Calculations on the gas-phase reaction CHI3 → CI3 + H with PBE0-D3(BJ) yield a C-H bond length to the leaving ligand in the reactant of 1.083 Å, a total Mayer-Wiberg bond order to the leaving ligand of 0.92, a relaxed force constant of the bond that breaks of 559 N/m, a Bader fragment charge of the leaving ligand before dissociation of 0.12 e and a non-ZPE-corrected dissociation energy to fragments in their unrelaxed geometries of 408 kJ/mol.
Calculations on the gas-phase reaction CH3Br → CH2Br + H with PBE0-D3(BJ) yield a C-H bond length to the leaving ligand in the reactant of 1.085 Å, a total Mayer-Wiberg bond order to the leaving ligand of 0.94, a relaxed force constant of the bond that breaks of 549 N/m, a Bader fragment charge of the leaving ligand before dissociation of 0.05 e and a non-ZPE-corrected dissociation energy to fragments in their unrelaxed geometries of 464 kJ/mol.